Simulation summary

| Formula | Symmetry | Case | Functional | Remark | Result |
|---|---|---|---|---|---|
| S-adsorbed Si-terminated NiSi2(111) surface of the fluorite phase, 1 S atom per cell | - | cut with its top layer 0.78 Å above the next (Ni) layer, 151 Å² surface cell | PBEsol + Boltzmann transport | the same calculation in r2SCAN missed its lab check on pure metals | complement of the specularity parameter, 1 - p (0 for specular scattering) 0.523; resistivity size-effect coefficient per surface, Δρ × t, thick-film limit 14.80 μΩ cm nm; effective diffuse-scattering area per defect 3.7 Å²; defect-induced increase in the resistivity-thickness product, scaled to a defect density of 1 nm⁻² 1.06 μΩ cm nm |
| gaseous Ge(NH2) | - | name: amidogermanium | r²SCAN-D4//ωB97X-D3(BJ) | not checked against measurements | vertical ionisation energy (VIE) 7.02 eV; ionization energy (adiabatic) 6.98 eV; adiabatic electron affinity Eea 0.35 eV; negative-ion vertical detachment energy 0.64 eV |
| electron-induced breakup of a free Ir(C2H4) molecule into atomic iridium, the C2H4⁺ cation and 2 outgoing electrons | - | - | CCSD(T)//ωB97X-D3(BJ) | not checked against measurements; includes a large, rough spin-orbit shift | 0 K thermochemical limit for the reaction 12.50 eV |
| loss of one H atom from adsorbed CH3CHCH2 to the N/Ti-terminated TiN(100) surface, leaving CH3CHCH* and H* | - | - | harmonic transition-state theory on RPBE//rev-vdW-DF2 | the reactant is unbound in this method, so this means little | log10 k_fwd (s⁻¹) at 200 °C 0.2; log10 k_fwd (s⁻¹) at 300 °C 2.4; log10 k_fwd (s⁻¹) at 400 °C 4.0 |
| reaction Ru(tmm)(CO)3* → Ru(tmm)(CO)2* + CO* on Ru(0001) precovered with 1.9 tmm per nm² | - | 1.59 nm² cell, tmm: trimethylenemethane | rev-vdW-DF2 | - | TS Ru···C distance (bond cleavage) 2.86 angstrom; magnitude of the imaginary frequency at the transition state in the rigid-slab approximation 81 1/cm; Bader charge on the adsorbate in the transition state (net) -1.12 e; ZPE correction to the forward barrier 0.00 eV |
| aqueous half-reaction [Cu(OH)4]⁻ + e⁻ ⇌ [Cu(OH)4]²⁻ | - | - | PBE0-D3(BJ)/SMD//B3LYP-D4 with 12 explicit outer waters | the method's mean absolute error on like measurements is 0.19 V | E°_red (vs. SHE) 1.25 V |
| isolated Mo atom adsorbed at the B-type ledge of Au(111) (triangular microfacet geometry) | - | - | r²SCAN+rVV10 | the adatom is metastable, as it's lower once it enters or rearranges the surface | E_step − E_terrace (adatom at the lower step edge) -0.873 eV |
| 4H-CSi | - | point defect Ni_i, net spin 2 μB at charge +2 and 1 μB at charge +1, in a metastable form at charge +1 | DD-r²SCAN | such values missed their lab check | FWHM at 0 K of the luminescence from electron capture by a centre of charge +2 0.33 eV |
| aqueous cleavage of the Si-H bond of Si(NH2)3-H (a cluster model of hydrogen-rich nitride or polysilazane) by OH⁻ | - | 3 further explicit waters, etchant at 1 mol/L, associative path | r²SCAN-D4/SMD//B3LYP-D4 | this method missed its lab check; the change with temperature is unreliable | log₁₀(k_TST/s⁻¹) per bond (80 °C, [etchant] = 1 M) 3.0 |
| SiHCl2(a) → SiHCl(a) + Cl(a) on the Mo(110) facet | - | - | harmonic transition-state theory on rev-vdW-DF2 | this method missed its lab check on barriers; the saddle is mainly another motion than the bond's breaking | log10 k_fwd (s⁻¹) at 200 °C 12.3; log10 k_fwd (s⁻¹) at 300 °C 12.3; log10 k_fwd (s⁻¹) at 400 °C 12.3; log₁₀(k_−1/s⁻¹), reverse step, per site with θ = 1 for each reacting adsorbate, T = 300 °C 2.5 |
| SiO2 (amorphous, dried, strained and exposed Si, free OH: 1.4/nm²) | - | intact adsorbed AlCl3, coverage 0.69 per nm² | r²SCAN on r²SCAN+rVV10 geometries | one small patch, and a learned potential made the glass; the surface is metastable, as it has a lower form; at best metastable, as a reacted form is lower | adsorbate-induced vacuum level shift relative to the adsorbate-free surface 0.40 eV |
| P42/nmc-phase Hf0.5Zr0.5O2 whose cation sites are 18.8% Sm and whose O sites are 4.69% vacant, the vacancies compensating the dopant | - | stress-free, one quasi-random Hf13Zr13Sm6O61 cell | GGA-PBEsol | not checked against measurements; the tetragonal cell is distorted, and is tetragonal only on average; nearer to cubic than to tetragonal | one third of the trace of the optical dielectric tensor 5.20 |
| gas-phase reaction Ca(NMe2)2 → CaH(NMe2) + MeN=CH2 | - | - | transition-state theory on CCSD(T)//PBE0-D3(BJ) | not checked against measurements; the saddle lies below the separated products | log10[k∞(200 °C)/s⁻¹] 1.6; log10[k∞(300 °C)/s⁻¹] 4.7; log10[k∞(400 °C)/s⁻¹] 6.8 |
| amorphous In-Ga-Zn oxide (In:Ga:Zn = 3:2:1) | - | O atom (bonded to 2 In, 1 Ga and 1 Zn; 3.49 Å from the defect) at interstitial H (charge -1; as H on metal; nearest metals In at 1.9 Å, In at 2.0 Å, Ga at 2.8 Å, Ga at 3.0 Å and In at 3.5 Å) | HSE06 on r²SCAN geometries | such values missed their lab check; a learned potential made the glass; the structure isn't a minimum in HSE06; usually not the lowest form at this charge | ¹⁷O quadrupole coupling C_Q (eQV_zz/h) 3.82 MHz |
| hydrogen-covered silicon (001)-2×1 surface with a single subsurface phosphorus atom immediately under the reacting site | - | reaction GeH4(g) + H* → GeH3* + H2(g) (exchange with a surface group; the molecule's Ge atom gives one of its own H atoms to the leaving group, and takes the surface's) at a surface Si atom, 2.36 nm² cell | r²SCAN+rVV10 | not checked against measurements; the saddle covers only part of the step | activation barrier relative to the adsorbed state 2.09 eV; TS energy vs. separated reactants 1.89 eV; maximum uphill energy along the full pathway through desorption, from any state to any later one 2.09 eV |
| LuPdSn | P-62m | r2SCAN structure | HSE06 + Boltzmann transport with a constant mean free path | the same calculation in r2SCAN missed its lab check; so anisotropic that a polycrystal's value can lie far from the mean | Hall carrier concentration nH at 295 K (from the magnitude of the mean RH) 0.655 ×10²² cm⁻³; carrier Hall mobility normalised to a mean free path of 1 nm at 295 K 4.28 cm2/V·s |
| InGaZnO4 (amorphous, low density, 4.75 g/cm³) | - | Ga atom (bonded to 4 O; 3.52 Å from the defect) at interstitial H (charge -1; as a hydroxyl; nearest metals Zn at 2.6 Å, In at 2.7 Å, Ga at 2.7 Å, Zn at 2.8 Å and Ga at 2.9 Å) | HSE06 on r²SCAN geometries | such values missed their lab check; a learned potential made the glass; metals trap two of the electrons, and in HSE06 such forms are almost never as stable as charge +1; includes a lasting rearrangement of the glass; the sign means little, as η is near 1 | ⁷¹Ga quadrupolar coupling constant C_Q -17.5 MHz |
| gas-phase dissociation ZnEt → Zn + C2H5 | - | - | B2GP-PLYP-D3(BJ)//ωB97X-D3(BJ) | not checked against measurements | BDE at 0 K 0.42 eV |
| loss of one H atom from adsorbed CH3CHCH3 to the Ni/Si-terminated NiSi(111) surface, leaving CH3CCH3* and H* | - | - | rev-vdW-DF2 | this method missed its lab check; the barrier may be too low, as DFT didn't follow the whole path | energy barrier for the surface reaction from the adsorbed initial state 1.45 eV |
| ZnO (wurtzite), Sr content 25% of cation sites | - | stress-free, one quasi-random Zn36Sr12O48 cell, single domain | r²SCAN | not checked against measurements | C11 137 GPa; C12 87 GPa; C13 85 GPa; C33 144 GPa; C44 26 GPa |
| single Rh adatom on a (1×1) Ru bilayer on Rh(111) | - | - | r²SCAN+rVV10 | not checked against measurements; the slab's magnetism may be an artefact; the added element's arrangement is assumed | lowest hopping diffusion barrier 0.491 eV |
| gas-phase reaction InHCl2 → InCl2 + H | - | - | ωB97M(2)//PBE0-D3(BJ) | not checked against measurements | bond dissociation enthalpy (BDE) at 298 K 284.8 kJ/mol |
| Ir | Fm-3m, cubic | in shear on (111) along [11-2], other stresses relaxed | RPBE | not checked against measurements; in r2SCAN an instability sets in before the peak | engineering shear strain at peak shear stress 15 % |
| C2H6 on Si-terminated Mo5Si3(110) | - | - | optB88-vdW//rev-vdW-DF2 | the same calculation in rev-vdW-DF2 missed its lab check on binding energies | harmonic-oscillator adsorption free energy at 10 Pa, 200 °C 0.62 eV; harmonic-oscillator adsorption free energy at 10 Pa, 300 °C 0.81 eV; harmonic-oscillator adsorption free energy at 10 Pa, 400 °C 0.98 eV |
| MoOBr2 on the Mo/Si-terminated (110) surface of tetragonal MoSi2 | - | - | optB88-vdW//rev-vdW-DF2 | the same calculation in rev-vdW-DF2 missed its lab check | adsorption energy (negative values indicate binding) -4.84 eV; ΔE_form (ref. Mo(s), HBr(g), H2O(g), H2(g)) -4.22 eV |
| bixbyite In2O3 | Ia-3, cubic | La_i migration, path: the lowest for long-range travel, charge +3 | r²SCAN | a rival form or path lies close; not checked against measurements | migration energy Em at ΔV/V0 = -1.5% (hydrostatic) 2.522 eV; migration energy Em at ΔV/V0 = +1.5% (hydrostatic) 2.201 eV; Em at -2% biaxial (001) in-plane strain, most favourable orientation 2.396 eV; Em at +2% biaxial (001) in-plane strain, most favourable orientation 2.005 eV; diffusion barrier for the most favourable orientation under uniaxial [110] loading, strain -1% 2.288 eV; diffusion barrier for the most favourable orientation under uniaxial [110] loading, strain +1% 2.257 eV |
| gaseous CClI | - | name: chloroiodomethylene | ωB97M-V//ωB97X-D3(BJ) | - | 2S+1 (ground state) 1 |
| a free-standing (101) film of 5 cation layers cut from tetragonal (P42/nmc) HfO2 | - | indexed on a 3.6 × 3.6 × 5.2 Å cell, with 1 HCl taken up on each face per 45 Å² cell | PBEsol on r²SCAN+rVV10 geometries | not checked against measurements | specific surface energy (mean of both faces, relative to the crystal and free HCl at 0 K) 0.54 J m-2; formation energy relative to monoclinic P21/c bulk and gas-phase HCl at 0 K 285.1 meV per cation; energy of the parent bulk crystal relative to the bulk monoclinic (P21/c) phase 134.8 meV per cation; energy of adsorption on the initially bare film, per HCl (negative when energetically favoured) -1.962 eV |
| the reaction Ti(C2H5)F3* → TiF3* + C2H5* on Al-terminated γ-TiAl(110) | - | - | harmonic transition-state theory on RPBE//rev-vdW-DF2 | may include the slab's own magnetism | log₁₀(k_−1/s⁻¹), reverse step, per site with θ = 1 for each reacting adsorbate, T = 300 °C 7.9 |
| Ir_Ta in a-Ir45Ta55 | - | mean over sites | r²SCAN | this method missed its lab check; a learned potential made the glass; only 2 sites gave a value; sites were chosen for an easy hop of the host's atom | ΔQ relative to Ta self-diffusion (ΔEm − Eb, vacancy mechanism, Eb > 0 for attraction) 1.00 eV |
| gas-phase reaction MoOCl3 + CH3OH → MoO(CH3O)Cl2 + HCl | - | - | ωB97M-V//ωB97X-D3(BJ) | this method missed its lab check on transition metals' reaction enthalpies | enthalpy change of the reaction at 298 K -4.8 kJ/mol; Gibbs free energy of the products relative to the reactants at 100 °C and 1 bar 3.6 kJ/mol; Gibbs free energy of the products relative to the reactants at 200 °C and 1 bar 6.1 kJ/mol; Gibbs free energy of the products relative to the reactants at 300 °C and 1 bar 8.6 kJ/mol; Gibbs free energy of the products relative to the reactants at 400 °C and 1 bar 11.0 kJ/mol |
| interface-adjacent O vacancy for o-Hf0.5Zr0.5O2(100) on a-SiO2 | - | 3.0 Å into the orthorhombic Hf0.5Zr0.5O2 from interface 1, at a site bonded to 2 Hf + 2 Zr, Fermi level at the VBM of orthorhombic Hf0.5Zr0.5O2, against O2 molecules | HSE | one site in one model; a nearby site is lower; a lower state of another sort isn't counted; not checked against measurements | E^f (q = +2) -1.93 eV |